Calculated properties

formula & space group & system & functional & result \\
\hline
Y3Ni2AuIn3 & P31m & Sc substituting for Y, 1 in 9 & HSE & density of states within about 0.4 eV of the Fermi level 0.437 states/eV per atom \\
RhAl3 & P42/mnm & neutral Rh-on-Al antisite (8-fold site), 32-atom cell & MS0 & density of states within about 0.4 eV of the Fermi level 0.228 states/eV per atom \\
Ti$_{3}$CN$_{2}$ & P2$_{1}$/m & Ge$_{C}$ defect, substitution level 1/4 & r2SCAN+D3(BJ)-ATM+SOC & density of states within about 0.4 eV of the Fermi level 0.376 states/eV per atom \\
Y$_{3}$MoC$_{3}$ & Cmcm & La$_{Y}$ defect (site 1 of 2), La doping level: 16.7% & optB86b-vdW & density of states within about 0.4 eV of the Fermi level 0.399 states/eV per atom \\
La2Pd4Ge3As & P4mm & neutral La vacancy (next to 8 Ge and 8 Pd), 30-atom cell & optB88-vdW & density of states within about 0.4 eV of the Fermi level 0.535 states/eV per atom \\
La$_{3}$Ru$_{2}$Sn$_{7}$ & P2/m & Pb$_{Sn}$ defect (site 3 of 4), substitution level 1/14 & r²SCAN & density of states within about 0.4 eV of the Fermi level 0.589 states/eV per atom \\
Mo$_{4}$P$_{3}$As$_{5}$ & Cm & V$_{As}^{0}$ defect (site 5 of 5), 36-atom host supercell & vdW-DF2 & density of states within about 0.4 eV of the Fermi level 0.438 states/eV per atom \\
In$_{6}$P$_{2}$As$_{3}$Sb & P2/m & - & r2SCAN-L & density of states within about 0.4 eV of the Fermi level 0.467 states/eV per atom \\
YbPdCu4 & F-43m & Ni substituting for Cu, 1 in 16 & HSE & density of states within about 0.4 eV of the Fermi level 0.285 states/eV per atom \\
Ca$_{4}$Fe$_{4}$P$_{4}$CN$_{3}$ & I4mm & - & GGA-PBEsol & density of states within about 0.4 eV of the Fermi level 0.437 states/eV per atom; energy of mixing from CaFePN and CaFePC in the P4/nmm structure -10.59 meV/atom \\
NbSe$_{2}$ & P6$_{3}$/mmc & Y$_{Nb}$ defect (site 2 of 2), substitution level 1/12 & rVV10 & density of states within about 0.4 eV of the Fermi level 0.627 states/eV per atom \\
NiAs-type ScTe & - & - & GGA-PBEsol & density of states within about 0.4 eV of the Fermi level 0.774 states/eV per atom \\
IrNiSi & F-43m & Ga$_{Si}$ defect, substitution level 1/8 & rev-vdW-DF2 & density of states within about 0.4 eV of the Fermi level 0.471 states/eV per atom \\
Ba$_{2}$CaAu & P4/mmm & - & r2SCAN-L & density of states within about 0.4 eV of the Fermi level 1.050 states/eV per atom \\
Sc$_{3}$RuGa$_{2}$Zn$_{3}$ & P-62m & - & r²SCAN & density of states within about 0.4 eV of the Fermi level 0.733 states/eV per atom; shear modulus (Hill average) 34.58 GPa; Young's modulus (Hill average) 92.62 GPa; elastic constant C11 130.1 GPa; elastic constant C12 71.20 GPa; elastic constant C13 84.20 GPa \\
CoPtAl$_{6}$ & Cm & - & LDA & density of states within about 0.4 eV of the Fermi level 0.605 states/eV per atom; spin polarisation near the Fermi level -20.72 %; largest spin moment on one atom 0.830 μB \\
Co$_{2}$HfSi$_{2}$ & I4/mmm & Sb$_{Co}$ defect, substitution level 1/10 & mBEEF & density of states within about 0.4 eV of the Fermi level 0.498 states/eV per atom \\
HfRuNiSi$_{2}$ & I-4m2 & - & LDA & density of states within about 0.4 eV of the Fermi level 0.476 states/eV per atom \\
Nb$_{6}$RhAu & Pm-3 & Pd$_{Au}$ defect, substitution level 1/4 & optB86b-vdW & density of states within about 0.4 eV of the Fermi level 1.038 states/eV per atom \\
Ir3Rh & P4/mmm & neutral Ir-on-Rh antisite, 32-atom cell & HISS & density of states within about 0.4 eV of the Fermi level 0.680 states/eV per atom \\
MgPtAu$_{6}$ & C2/m & V$_{Mg}^{0}$ defect, 32-atom host supercell & GGA-PBEsol & density of states within about 0.4 eV of the Fermi level 0.348 states/eV per atom \\
EuGe2-type BaSi$_{2}$ & - & Sc$_{Ba}$ defect, Sc doping level: 16.7% & HISS & density of states within about 0.4 eV of the Fermi level 0.184 states/eV per atom \\
CaNi$_{3}$O$_{4}$ & Pm-3n & S$_{O}$ defect, substitution level 1/16 & r²SCAN & density of states within about 0.4 eV of the Fermi level 0.307 states/eV per atom \\
ScPd$_{9}$Ag$_{2}$ & P4/mmm & Cd$_{Ag}$ defect, substitution level 1/8 & HSEsol & density of states within about 0.4 eV of the Fermi level 0.609 states/eV per atom \\